Calculated properties

r²SCAN predicts that ScInS3 in Fddd has a calculated density of 3.79 g cm⁻³, a ΔE vs. competing phases of 63 meV per atom and an E_coh of 4.48 eV per atom. r²SCAN predicts that Al2Si in Fm-3m has an rms electron velocity at the Fermi level of 12.35 10⁵ m/s, an intraband plasma frequency for a-axis polarisation of 8.77 eV, an intraband plasma frequency for b-axis polarisation of 8.77 eV and an unscreened plasma frequency along c of 8.77 eV. r²SCAN predicts that Sr3Cu2Si3 in Amm2 has a ΔH_f of -0.31 eV per atom. r²SCAN gives Ni4AlGe3 in Cm a net transport spin polarization along the majority-spin direction of 0.00 %, a smallest principal plasma frequency of 3.71 eV, a max. eigenvalue of the ω_p tensor of 6.22 eV, a ρλ figure of merit of 11.4 10⁻¹⁶ Ω m², a ρ × λ (best axis) of 7.8 10⁻¹⁶ Ω m² and a (ρλ)_max (worst axis) of 17.4 10⁻¹⁶ Ω m². HSE06 gives spinel ZnSc2O4 a κ_L along a at room temperature (HSE06, BTE) of 15.17 W/mK, a κ_ph,b (300 K, HSE06 BTE) of 15.17 W/mK, a κ_L along c at room temperature (HSE06, phonon BTE) of 15.17 W/mK, a phonon mean-free-path at a normalised accumulated thermal conductivity of 0.5 at room temperature (Peierls–Boltzmann equation, HSE06) of 82.6 nm, a Tr(κ_L)/3 of the isotope-pure crystal at room temperature from the phonon Boltzmann equation with HSE06 of 15.33 W/mK and a proportion of heat-carrying phonon scattering due to 4-phonon interactions at room temperature (Peierls-Boltzmann equation, HSE06 hybrid functional) of 5.3 %. r²SCAN predicts that Zr2Cu2Zn15 in R-3m has a cell volume per atom of 14.4 A^3/atom. r2SCAN+rVV10 gives In4SbS8 in F-43m a ΔH_f of -0.54 eV per atom. vdW-DF-cx predicts that As3Se2S in P-3m1 has a net magnetization of 0.00 Bohr magnetons per atom. r²SCAN predicts that Mn3FeAl4 in P4/mmm has a calculated density of 5.01 g cm⁻³, a ΔE vs. competing phases of 14 meV per atom, an E_coh of 3.88 eV per atom and a D(E_F) of 0.49 per eV per atom. HSE06 predicts that Mn2AlCr3Se8 in R-3m has a theoretical bandgap of 1.14 eV. r²SCAN gives the (10-12) surface of CaCd2Sb2 in P-3m1 a specific surface energy of 0.50 J/m2. r2SCAN+U gives sarcopside-type nickel orthophosphate (remark: the magnetic order is undecided) a net magnetization of 0.15 Bohr magnetons per atom.